First-principles data

Calculations on NiPdSi2 (space group P21) (+4.5% biaxial strain in the (100) plane, other dimensions held) with r2SCAN yield a mean distance to the nearest neighbour of 2.388 Å, a shortest distance from Pd to its first shell of neighbours of 2.442 Å and a longest distance from Pd to its first shell of neighbours of 3.418 Å.
With rVV10, we obtain for SbB5N6 (space group P-6m2, #187) (in the AlB5N6 lattice) a mean distance to the nearest neighbour of 1.532 Å and a mean distance from the Sb site to its 3 nearest neighbours of 1.531 Å.
Calculations on orthorhombic magnesium silicon nitride (space group Pna21, #33) (-3% (100) biaxial strain, out-of-plane dimension fixed) with PBEsol yield a mean distance to the nearest neighbour of 1.792 Å, a shortest distance from Si to its first shell of neighbours of 1.710 Å and a longest distance from Si to its first shell of neighbours of 1.743 Å.
Calculations on Fe2NCl (space group P3m1, #156) (in the Co2NCl lattice) with PBEsol yield a mean distance to the nearest neighbour of 1.934 Å and a mean distance from the Fe site to its first shell of neighbours of 1.806 Å.
Calculations on rock-salt ZrC (space group Fm-3m) with PBEsol (remark: doubtful) yield a mean distance to the nearest neighbour of 2.336 Å.
With PBE, we obtain for Ta2Nb4AsP5 (space group Cm) (+1% uniaxial strain along [001], other dimensions held) a mean distance to the nearest neighbour of 2.553 Å, a shortest distance from P to its first shell of neighbours of 2.538 Å and a longest distance from P to its first shell of neighbours of 2.581 Å.
Calculations on Ga2InN3 (space group P-3m1) (+2% uniaxial strain along [11-20], other dimensions held) with PBE yield a mean distance to the nearest neighbour of 2.175 Å, a shortest distance from In to its first shell of neighbours of 2.316 Å and a longest distance from In to its first shell of neighbours of 2.330 Å.
With PBEsol, we obtain for ordered Hf0.5Ti0.5VO4 (space group C222, #21) (in the HfTiZr2O8 lattice) a mean distance to the nearest neighbour of 2.010 Å and a mean distance from the V site to its 6 nearest neighbours of 2.014 Å.
Calculations on AsP2 (space group P21/m, #11) (in the SbP2 lattice) with PBE+D3(BJ) yield a mean distance to the nearest neighbour of 2.372 Å and a mean distance from the As site to its 8 nearest neighbours of 2.919 Å.
With PBEsol, we obtain for ordered In0.5Ga0.5P (space group P3m1, #156) (uniaxially strained by +2% along [0001], zero transverse strain) a mean distance to the nearest neighbour of 2.425 Å, a shortest distance from In to its first shell of neighbours of 2.505 Å and a longest distance from In to its first shell of neighbours of 2.576 Å.
With PBE, we obtain for NiGe (space group Pnma) (on the lattice of PtGe) a mean distance to the nearest neighbour of 2.457 Å and a mean distance from the Ni site to its 10 nearest neighbours of 2.776 Å.
With PBEsol, we obtain for LiCdP (space group F-43m, #216) (in the LiZnP lattice) a mean distance to the nearest neighbour of 2.457 Å and a mean distance from the Cd site to its 4 nearest neighbours of 2.457 Å.
With PBEsol, we obtain for ordered Ge2.5Si0.5N4 (space group Pm, #6) (+2% (100) biaxial strain, out-of-plane dimension fixed) a mean distance to the nearest neighbour of 1.829 Å, a shortest distance from N to its first shell of neighbours of 1.756 Å and a longest distance from N to its first shell of neighbours of 1.896 Å.
With PBE, we obtain for a sheet of TaS2 (on the lattice of TaSe2) a mean distance to the nearest neighbour of 2.520 Å, a height between the outermost atoms of 3.053 Å and a mean distance from the S site to its 3 nearest neighbours of 2.520 Å.
With PBEsol, we obtain for Ni2In3 (space group P-3m1, #164) (in the Pd2In3 lattice) a mean distance to the nearest neighbour of 2.698 Å and a mean distance from the Ni site to its 11 nearest neighbours of 2.846 Å.
With LDA, we obtain for RuCoNiSi6 (space group Imm2, #44) (shear strain of +4.5% between the [100] and [001] directions) a mean distance to the nearest neighbour of 2.307 Å, a shortest distance from Ni to its first shell of neighbours of 2.314 Å and a longest distance from Ni to its first shell of neighbours of 2.337 Å.
Calculations on AuCu3Sn4 (space group C2, #5) (+1% (001) biaxial strain, out-of-plane dimension fixed) with r2SCAN yield a mean distance to the nearest neighbour of 2.623 Å, a shortest distance from Au to its first shell of neighbours of 2.643 Å and a longest distance from Au to its first shell of neighbours of 2.835 Å.
Calculations on ordered Mg0.25Zn0.75O (space group I-42m, #121) (+3% (001) biaxial strain, out-of-plane dimension fixed) with PBEsol yield a mean distance to the nearest neighbour of 2.010 Å, a shortest distance from O to its first shell of neighbours of 2.009 Å and a longest distance from O to its first shell of neighbours of 2.012 Å.
Calculations on Mn2STe (space group P-6m2) (+1.2% shear strain between [11-20] and [0001]) with PBE yield a mean distance to the nearest neighbour of 2.623 Å, a shortest distance from Te to its first shell of neighbours of 2.818 Å and a longest distance from Te to its first shell of neighbours of 2.824 Å.
Calculations on ThReB4 (space group Cmmm, #65) (+2% (001) biaxial strain, out-of-plane dimension fixed) with r2SCAN yield a mean distance to the nearest neighbour of 2.051 Å, a shortest distance from Re to its first shell of neighbours of 2.340 Å and a longest distance from Re to its first shell of neighbours of 2.773 Å.
With r2SCAN, we obtain for BaMnO3 (barium manganese trioxide) (space group R3m, #160) (+4.5% (0001) biaxial strain, out-of-plane dimension fixed) a mean distance to the nearest neighbour of 2.126 Å, a shortest distance from Ba to its first shell of neighbours of 2.913 Å and a longest distance from Ba to its first shell of neighbours of 3.067 Å.
Calculations on Li4C2PN3 (space group Amm2) (+2.4% uniaxial strain along [001], other dimensions held) with PBEsol yield a mean distance to the nearest neighbour of 1.615 Å, a shortest distance from C to its first shell of neighbours of 1.218 Å and a longest distance from C to its first shell of neighbours of 1.247 Å.
Calculations on ordered Ga0.75Al0.25As (space group P3m1, #156) (+1.5% (0001) biaxial strain, out-of-plane dimension fixed) with PBEsol yield a mean distance to the nearest neighbour of 2.485 Å, a shortest distance from Al to its first shell of neighbours of 2.482 Å and a longest distance from Al to its first shell of neighbours of 2.486 Å.
Calculations on a two-dimensional structure of TiSnS2Se2 (both in-plane lattice constants changed by +0.5%) with LDA yield a mean distance to the nearest neighbour of 2.482 Å, a height between the outermost atoms of 3.147 Å, a shortest distance from Se to its first shell of neighbours of 2.544 Å and a longest distance from Se to its first shell of neighbours of 2.712 Å.
With PBEsol, we obtain for ordered AlAs0.5Sb0.5 (space group R3m, #160) (+2.4% (10-10) biaxial strain, out-of-plane dimension fixed) a mean distance to the nearest neighbour of 2.553 Å, a shortest distance from Sb to its first shell of neighbours of 2.640 Å and a longest distance from Sb to its first shell of neighbours of 2.718 Å.
Calculations on NbW3S8 (space group Pmm2) (+2.25% shear strain between [100] and [001]) with PBE+D3(BJ) yield a mean distance to the nearest neighbour of 2.407 Å, a shortest distance from Nb to its first shell of neighbours of 2.428 Å and a longest distance from Nb to its first shell of neighbours of 2.451 Å.
Calculations on ordered Ta1.5Nb0.5O5 (space group Pm, #6) (+1.6% (001) biaxial strain, out-of-plane dimension fixed) with LDA yield a mean distance to the nearest neighbour of 1.891 Å, a shortest distance from Nb to its first shell of neighbours of 1.795 Å and a longest distance from Nb to its first shell of neighbours of 2.191 Å.
With PBE+D3(BJ), we obtain for 2H-WSe2 (space group P63/mmc) (-3.6% biaxial strain in the (0001) plane, other dimensions held) a mean distance to the nearest neighbour of 2.513 Å, a shortest distance from W to its first shell of neighbours of 2.513 Å and a longest distance from W to its first shell of neighbours of 2.513 Å.
With PBEsol, we obtain for Sr2NbTiO6 (space group P4/mmm, #123) (-1.5% (001) biaxial strain, out-of-plane dimension fixed) a mean distance to the nearest neighbour of 2.102 Å, a shortest distance from Sr to its first shell of neighbours of 2.693 Å and a longest distance from Sr to its first shell of neighbours of 2.868 Å.
With PBE, we obtain for Cu2OSe (space group P-4m2, #115) (+1.6% (001) biaxial strain, out-of-plane dimension fixed) a mean distance to the nearest neighbour of 2.124 Å, a shortest distance from Cu to its first shell of neighbours of 2.023 Å and a longest distance from Cu to its first shell of neighbours of 2.023 Å.
Calculations on Zr3NbTi4Si8 (space group Pmm2) (+2.4% biaxial strain in the (010) plane, other dimensions held) with PBE yield a mean distance to the nearest neighbour of 2.677 Å, a shortest distance from Ti to its first shell of neighbours of 2.626 Å and a longest distance from Ti to its first shell of neighbours of 3.069 Å.
Calculations on CdSn2SSe2 (space group P3m1) (on the lattice of PbSn2SSe2) with PBEsol yield a mean distance to the nearest neighbour of 2.824 Å and a mean distance from the Cd site to its 6 nearest neighbours of 2.877 Å.